Calculations on the (010) face of Ir5Pt intermetallic (Cmmm) (5.8 Å film) with HSEsol yield a theoretical band gap of 0.00 eV.
With r2SCAN+SOC, we obtain for the (10-10) face of TaAu5 intermetallic (P-62m) (8.5 Å film) a theoretical band gap of 0.00 eV.